Computed values

compound & space group & functional & remark & enthalpy of formation [eV atom⁻¹] \\
\hline
Pt3Pd3Ge2Si & Amm2 & PBEsol & - & -0.58 \\
Cs2PoBrCl5 & I4mm & r2SCAN+rVV10 & doubtful: it includes the strain energy of another functional's geometry & -1.66 \\
HfZrCN & P4/mmm & PBEsol & - & -1.51 \\
Ir2PdLi3 & Cmmm & SevenNet-0 (machine-learned potential) & - & -0.09 \\
Mg2ZnBe3As3H3 & R3 & PET-OMat-S (machine-learned potential) & - & -0.10 \\
tetragonal CdCaTe2 & P4/mmm & PBEsol+D3(BJ) & - & -0.90 \\
LaGa2Al4 & Cmmm & HSE06 & - & -0.32 \\
CsKH2I4 & I422 & SevenNet-0+D3(BJ) (machine-learned potential) & - & -0.98 \\